We ran optB88-vdW//rev-vdW-DF2 on the decomposition of Si3H8* into SiH3SiHSiH3* and H* over Si-terminated C54 TiSi2(111) with N(CH3)2 preadsorbed at 3.7 × 10¹⁴ cm⁻² (surface cell area 1.36 nm²) (remark: the same calculation in rev-vdW-DF2 missed its lab check on clean surfaces' barriers; an adsorbed state may be short-lived; it may split as it lands; the layer rearranges into a higher form than its reference, and a lower one may exist) and found that its activation barrier relative to the adsorbed reactant is 0.65 eV.
We ran r2SCAN on r2SCAN+rVV10 geometries on a C atom (bonded to 3 H and C; one of 2 alike) of intact adsorbed acetone on clean Co(0001) surface (surface coverage 1.19 nm⁻²) and found that its ground-state Bader charge of C is 0.02 e, its q_Bader(C) with the core hole (hole charge included) is -1.11 e and its ΔN_Bader of the adsorbate (core-hole state minus ground state, overestimates charge transfer) is 0.60.
When the reaction AlI3* → AlI2* + I* on Al/Ir-terminated IrAl(110) precovered with 2.9 PF3 per nm² (1.02 nm² cell) is calculated with harmonic transition-state theory on RPBE//rev-vdW-DF2 (remark: the saddle has no imaginary mode on a rigid slab; the layer rearranges into a higher form than its reference, and a lower one may exist; may be too fast, as any rise to the separated fragments isn't counted), the log₁₀ of the reaction probability per gas-surface collision at 300 °C, without blocking by the layer is -0.9.
When Ge (Fd-3m) doped with 1.56 at.% substitutional Cd (6.8×10²⁰ cm⁻³) (periodic neutral impurities, r2SCAN lattice of the undoped host, spin-orbit coupling neglected, conduction band minimum taken at the L point) is calculated with r2SCAN (remark: not checked against measurements; the band is ill-defined at some k-points; the Fermi level is uncertain), the distance of E_F below the VB edge is 0.430 eV and the depth of the Fermi level below the CBM is 0.675 eV.
We ran r2SCAN on vacancy-mediated migration of Rh in WC (tungsten carbide) (space group P-6m2, No. 187) (substituting for W, as a complex with a vacant W site) and found that its Q_Bader(Rh), lowest-energy state is 0.33 e, its magnetic moment of Rh in the lowest-energy state is 0 μ_B, its relaxation volume in the lowest-energy state is -3.0 Å3 and its nearest rhodium-carbon separation in the lowest-energy state is 2.22 angstrom.
We ran r2SCAN on HSE06 geometries on Zn at the Al position complexed with Ge at the Al position in alpha-aluminium oxide (space group R-3c, No. 167) (charge -1, spin 1/2, about C3 symmetry, nucleus: O with 3 Al at 1.82 to 1.93 Å and 1 Ge at 2.07 Å, 2.07 Å from the atom with the most spin, mean of 3 alike) (remark: this charge is never the stable one) and found that its ¹⁷O quadrupolar coupling constant C_Q is 2.34 MHz and its ∫(ρ↑ − ρ↓) dV over the atom's Voronoi cell is 0.119 electrons.
We ran rev-vdW-DF2 on r2SCAN+rVV10 geometries on one N atom on free-standing graphene with a divacancy rebuilt as three pentagons and three heptagons (remark: r2SCAN+rVV10 missed the one such barrier measured; bonds of the sheet break open; only between two bound sites, not for getting free; leaving the opening costs more; partly strain, at r2SCAN+rVV10's lattice constant) and found that its barrier to cross the sheet from the site where it first adsorbs is 0.26 eV.
We ran rev-vdW-DF2 on substitutional Nb at the Ti site 5.1 Å below the Si/Ti-terminated TiSi(210) surface (unit-cell axes b < c < a) (remark: this method missed its lab check on pure metals) and found that its reaction energy ΔE for host + Nb(s) → Nb-substituted host + Ti(s) is 0.28 eV.
When an In atom (bonded to 5 O; 2.67 Å from the defect) at interstitial H (charge -1; as H on metal; nearest metals In at 1.8 Å, In at 2.7 Å, Zn at 2.9 Å, In at 2.9 Å and Zn at 3.5 Å) in a-In-Zn-O (cation ratio In:Zn = 1:1) is calculated with LAK on r2SCAN geometries (remark: such values missed their lab check, which had only other elements; a learned potential made the glass; the structure isn't a minimum in HSE06; usually not the lowest form at this charge), the C_Q(¹¹⁵In) is -220 MHz.
We ran G0W0@ωB97X-D3(BJ)//ωB97X-D3(BJ) on gaseous SH(NMe2) (name: (dimethylamido)hydridosulfur) (remark: not checked against measurements) and found that its ionisation energy of occupied level 10, counted from the highest, degenerate levels grouped is 23.0 eV, its ionisation energy of occupied level 11, counted from the highest, degenerate levels grouped is 23.4 eV and its ionisation energy of occupied level 12, counted from the highest, degenerate levels grouped is 28.9 eV.
We ran LAK on r2SCAN geometries on an O atom (bonded to 2 In and 1 Ga; 2.74 Å from the defect) at an O vacancy holding one H (charge -1; as H on metal; the missing O was bonded to 1 In, 1 Ga and 2 Zn; nearest metals Ga at 1.8 Å, Zn at 1.8 Å, In at 2.4 Å, Zn at 2.4 Å and Ga at 2.6 Å) in amorphous phase of In-Ga-Zn-O with 3:2:1 cation stoichiometry (remark: such values missed their lab check; a learned potential made the glass; it may ionize in a larger cell; metals trap two of the electrons, and in HSE06 such forms are almost never as stable as charge +1) and found that its C_Q(¹⁷O) is 4.12 MHz.
We ran PBE0-D3(BJ) on r2SCAN+rVV10 geometries on the reaction Si-C + H2S → Si-SH + H-C of one molecule with one Si-C bond in organosilicate glass (SiCOH) with 25% of its bridges as Si-CH2-Si (Si32C16O48H32 model) (one representative site, d(Si–C) = 1.85 Å, attacked Si bound to 2 O + 2 C, leaving C to 2 H + 2 Si, ∠Si–C–X = 110°, 110°, 111°) (remark: barely checked against measurements; the glass is a bond-switching model; probably about 0.2 eV too low, to judge by coupled cluster on molecules) and found that its saddle-point energy (isolated molecule + pristine glass taken as zero) is 2.16 eV and its activation energy relative to the molecule's lowest-energy state next to the bond is 2.78 eV.
We ran PBEsol ΔSCF on r2SCAN geometries on La on Zr's site next to N on O's site in monoclinic ZrO2 (space group P21/c) (charge 0, on the O site with 4 Zr at 2.15 to 2.27 Å, atom: Zr with 6 O at 2.02 to 2.35 Å and 1 N at 2.11 Å, 2.1 Å from the defect) (remark: such values missed their lab check, which had only other elements) and found that its Zr 3d core-level shift relative to the perfect crystal is -0.34 eV.
When one HCl molecule in bond-switch-generated a-SiO2 of normal density (static, min.-energy site, 1 cell, d(center–nearest atom) = 3.26 Å in pristine glass, min. contact d(H···O) = 2.01 Å) is calculated with r2SCAN+rVV10 (remark: the glass is a bond-switching model), the total Bader charge of the molecule is -0.01 e, the molecular bond distance d_mol is 1.291 angstrom, the max. glass-atom displacement is 0.02 angstrom and the glass-network distortion energy ΔE_dist is 0.01 eV.
We ran HSE06 ΔSCF on r2SCAN geometries on an O atom (neighbours Ga at 1.87 Å (which has 5 O), Zn at 2.02 Å (4 O), Ga at 2.10 Å (5 O), In at 2.25 Å (5 O)) in amorphous In-Ga-Zn oxide (In:Ga:Zn = 1:1:4) (defect-free, quenched sample 6) (remark: not checked against measurements; a learned potential made the glass) and found that its core-electron binding energy shift ΔCEBE of O 1s from the O mean in the defect-free film is -0.14 eV.
When gaseous ZnCl2(thf) (name: dichloro(tetrahydrofuran)zinc) is calculated with binary-encounter-Bethe (BEB) theory on G0W0 levels//ωB97X-D3(BJ) (remark: this method missed its lab check), the maximum total EI cross section is 21.2 Å².
We ran r2SCAN ΔSCF on O at an interstitial site complexed with Ti at the Si position in 4H-silicon carbide (4H polytype, charge -2, on the Si site with 4 C at 1.88 to 1.89 Å, atom: C with 3 Si at 1.82 to 1.90 Å and 1 Ti at 2.06 Å, 2.1 Å from the defect) (remark: such values missed their lab check) and found that its ΔE_B(C 1s) relative to the same site in the perfect lattice is -1.69 eV, its ΔE_B(C 1s) relative to the perfect-crystal C site average is -1.72 eV, its C 1s initial-state CLS vs. the equivalent site in defect-free bulk is -1.53 eV and its final-state term of the C 1s CLS (referenced to the equivalent site in the defect-free bulk) is -0.16 eV.
We ran ωB97M-V/SMD//B3LYP-D4 on H3PO4-mediated Si–O bond scission in the SiO2 model cluster Si(OSiH3)(OH)2-OSiH3 in water (associative pathway, 6 additional explicit waters, etchant concentration 1 mol/L) (remark: this method missed its lab check) and found that its electronic energy of the reactant complex relative to the isolated reactants is -55.7 kJ/mol, its electronic energy of the first transition state (Si-O bond formation) relative to the separated reactants is -18.2 kJ/mol, its electronic energy of adduct IM1 with respect to the separated reactants is -31.9 kJ/mol, its electronic energy of TS2 (H transfer) relative to the separated reactants is -6.3 kJ/mol, its electronic energy ΔE of intermediate 2 (adduct) referenced to the free reactants is -20.0 kJ/mol and its electronic energy of the third transition state (Si–O bond breaking) with respect to the separated reactants is -14.1 kJ/mol.
We ran DD-r2SCAN on Si at the Ga position complexed with Si at the Ga position in zinc blende gallium(III) phosphide (space group F-43m, No. 216) (most favourable atomic arrangement for each defect charge) (remark: not checked against measurements) and found that its Ω_rel at q = 0 is -5.1 Å3, its lower bound over defect orientations of the formation energy change per unit tensile biaxial strain in the (001) plane, defect charge 0 is 12 meV/%, its upper bound over defect orientations of the formation energy change per unit tensile biaxial strain in the (001) plane, defect charge 0 is 75 meV/%, its strain derivative of the defect formation energy for uniaxial stress along [110] (tensile strain positive), charge state 0, minimum over defect orientations is -19 meV/% and its strain sensitivity of the defect formation energy under [110] uniaxial tensile stress, signed maximum over orientations (q = 0) is 40 meV/%.
When an O atom (bonded to 3 In and 1 Zn; 2.47 Å from the defect) at an O vacancy holding one H (charge +1; as H on metal; the missing O was bonded to 3 In and 1 Zn; nearest metals Zn at 1.9 Å, In at 2.1 Å, In at 2.2 Å, In at 2.8 Å and Zn at 3.0 Å) in amorphous phase of In-Ga-Zn-O with 5:1:3 cation stoichiometry is calculated with LAK on r2SCAN geometries (remark: such values missed their lab check; a learned potential made the glass), the C_Q(¹⁷O) is 3.91 MHz.
We ran r2SCAN-D4//ωB97X-D3(BJ) on the gas-phase formation of Ta(NH2)2Cl3 and HCl from Ta(NH2)Cl4 and NH3 by protonolysis (remark: the same calculation in ωB97M-V missed its lab check on transition metals' reaction enthalpies) and found that its Δ_rH(298 K) is 48.1 kJ/mol.
When the recoil ejection of Br from the surface of bare buckled-dimer Ge(100)-p(2×2) + Br (3.1 nm⁻²) (outward normal impulse on an outermost bromine atom bound to 1 surface germanium atom, 1.28 nm² simulation cell at 0 K) is calculated with HSE06 on r2SCAN geometries (remark: the same calculation in r2SCAN missed its lab check on differences between elements' cohesive energies), the single-point removal energy of neutral Br with no geometry optimization is 3.16 eV.
We ran HSE06 ΔSCF on a Ga atom (bonded to 4 N at 1.94 to 1.97 Å; 3.6 Å from the defect's centre; 4.0 Å into the GaN from the interface at the N face (000-1) of GaN) at interstitial H (charge +1; 5.2 Å into the GaN from the interface at the N face (000-1) of GaN) in a stack of Si3N4 on the polar faces of GaN (remark: atoms' shifts narrowly missed their lab check; one small model of the interface) and found that its Ga 2p CLS vs. the same atom with the defect absent is 0.40 eV.
When diffusion of interstitial Cr in TiAlN2 (space group I41/amd, No. 141) (alloy with an ordered atomic arrangement) is calculated with r2SCAN, the Q_Bader(Cr), lowest-energy state is 0.10 e, the magnetic moment of Cr in the lowest-energy state is 0 μ_B, the relaxation volume in the lowest-energy state is 20.6 Å3, the nearest chromium-nitrogen separation in the lowest-energy state is 1.83 angstrom, the nearest chromium-aluminum separation in the lowest-energy state is 2.09 angstrom and the nearest chromium-titanium separation in the lowest-energy state is 2.25 angstrom.
We ran r2SCAN on HSE06 geometries on an oxygen divacancy in zircon-type ZrSiO4 (charge -1, spin 1/2, about C2 symmetry, nucleus: O with 1 Si at 1.62 Å and 2 Zr at 2.12 to 2.32 Å, 2.32 Å from the atom with the most spin, mean of 2 alike) (remark: this charge is never the stable one) and found that its ¹⁷O quadrupolar coupling constant C_Q is -2.64 MHz and its ∫(ρ↑ − ρ↓) dV over the atom's Voronoi cell is 0.016 electrons.
When a C atom (in a molecule with no bond to the surface; bonded to N and 2 C; C-N 1.37 Å, C-C 1.40 to 1.41 Å) of intact adsorbed benzotriazole on Si(100)-(2×1):H,OH with one of each on every dimer and all OH along the same edge of the row (surface coverage 0.85 nm⁻²) is calculated with HSE06 ΔSCF on r2SCAN+rVV10 geometries (remark: its lab check passed, but had no case like this; the surface is metastable, as it has a lower form), the C 1s core ionization energy (relative to the vacuum level of the surface with no adsorbate, calibrated using one experimental peak) is 290.81 eV.
When a C atom (in C14H20HfO; bonded to H and 2 C, and to 2 Mo of the surface; one of 3 alike) of reacted Hf(MeCp)2Me(OMe) (rearranged) on clean Mo(110) surface (surface coverage 0.65 nm⁻²) is calculated with r2SCAN ΔSCF on r2SCAN+rVV10 geometries (remark: its lab check passed, but had no case like this; other products may be lower), the BE(C 1s) relative to the Fermi edge with single-line experimental calibration is 284.10 eV.
When one CO2 molecule in As2Se3 in the amorphous state (bottleneck geometry for a single cell: centre to nearest atom of the empty glass 1.16 Å, shortest guest–glass separation O···As 2.84 Å) is calculated with PBE0-D3(BJ) on r2SCAN+rVV10 geometries (remark: not checked against measurements; a learned potential made the glass), the activation energy of permeability (peak of the lowest-barrier path across the glass, gas-phase reference) is 0.86 eV and the diffusion barrier (highest point on the lowest-barrier path through the glass, relative to the lowest-energy site) is 0.95 eV.
When the reaction Co(C5H5)(CO)* → Co(C5H5)* + CO* (further dissociation; following CoCp(CO)2 → Co(C5H5)(CO)* + CO*; the grafted Co is bonded to four W of the surface) on W(110) clean surface (1.13 nm² surface cell) is calculated with rev-vdW-DF2//r2SCAN+rVV10 (remark: not checked against measurements; its electronic state is in doubt), the activation energy barrier (E_a) is 0.46 eV.
When interstitial P in zinc-blende InP (space group F-43m) (net spin 0 μB at charge +1 and 1 μB at charge 0) is calculated with HISS (remark: a lower electronic state was found; one vibration describes it poorly; from an extrapolated curve; such values missed their lab check), the Huang–Rhys factor S for relaxation in charge state 0 from the geometry of charge state +1 is 85.
We ran HSE06 on F on O's site next to a vacancy of O in hexagonal La2O3 (space group P-3m1) (charge -2, spin 3/2, on the O site with 6 La at a mean 2.73 Å and the O site with 4 La at a mean 2.39 Å, about Cs symmetry, nucleus: La with 6 O at 2.40 to 3.05 Å, 3.76 Å from the atom with the most spin) (remark: the ground state is unsure) and found that its ∫(ρ↑ − ρ↓) dV over the atom's Voronoi cell is 0.360 electrons, its atomic s spin population ρ_s (PAW sphere) is 0.004 electrons, its PAW-sphere p spin population of the atom is 0.015 electrons, its atomic d spin population ρ_d (PAW sphere) is 0.124 electrons and its f-orbital spin population in the atom's PAW sphere is 0.019 electrons.
We ran r2SCAN with a full core hole on a hydroxyl's O at interstitial H (charge +1) in a-In-Zn-O (cation ratio In:Zn = 1:5) (remark: such values missed their lab check; a learned potential made the glass; some sites include a lasting rearrangement of the glass) and found that its centre of gravity of the oxygen K-edge absorption spectrum over 528–548 eV, with 1 eV broadening and calibration to the measured peak of ZnO, averaged across 27 sites is 539.51 eV, its normalized first moment of the O K-edge XAS over 528–548 eV (1 eV broadening, energy axis aligned to the experimental ZnO peak, lowest of 27 sites) is 538.80 eV, its center of gravity of the O K-edge absorption spectrum between 528 and 548 eV (broadened by 1 eV, calibrated against the measured peak of ZnO, highest of 27 sites) is 540.04 eV, its 1σ of the O K-edge XANES centroid (N = 27 sites) is 0.25 eV, its mean O K-edge absorption centroid energy of the 6 O atoms bonded to 1 In and 2 Zn (window 528–548 eV, broadening 1 eV, energy scale calibrated to the measured peak of ZnO) is 539.50 eV and its 19-site mean of the normalised first moment M_1/M_0 of the O K-edge XAS for absorbers bonded to 3 Zn (528–548 eV integration window, 1 eV broadening, calibrated against the measured ZnO peak) is 539.52 eV.